Computed values

IrNi₅ (Cmmm) was studied in HSE06 hybrid DFT (remark: doubtful: the cell isn't fully relaxed), where its net magnetic moment equals 0.91 μB/atom.
Within mBJ, Pb₃S₅SeSn₃ (Cm) (+1.5% biaxial strain in the (100) plane, other dimensions held) is found to have a theoretical band gap of 1.19 eV.